## tetragonal spinel O$_4$V$_2$Zn, under biaxial strain of +1% in the (100) plane
DFT (r2SCAN) results
net magnetic moment: 0.00 μB/atom

## Mn2Fe3Al4 (P-3m1), at 12 GPa
WC results
net magnetic moment: 0.63 μB/atom

## fcc Fe (#225), ε_[110] = -1%, uniaxial
DFT (r2SCAN) results
net magnetic moment: 2.78 μB/atom
lab value: Fe (fcc, Fm-3m): saturation moment per atom = 2.5 μB (film, metastable fcc, epitaxial, high-spin, lattice constant 3.65 A)

## F$_6$MgMnRb$_2$ (#123), under biaxial strain of +1% in the (001) plane
LDA+U results
remark: not the ground state
net magnetic moment: 0.50 μB/atom

## Y2CoCrO6 (R-3)
PBEsol+SOC results
net magnetic moment: 0.30 μB/atom

## CoFeGa (#194)
PBEsol+SOC results
net magnetic moment: 1.05 μB/atom

## NbMn2Ga (Fm-3m)
WC results
net magnetic moment: 0.95 μB/atom

## C$_8$Cr$_3$Hf$_2$Ta$_3$ (#10)
DFT (PBEsol) results
net magnetic moment: 0.29 μB/atom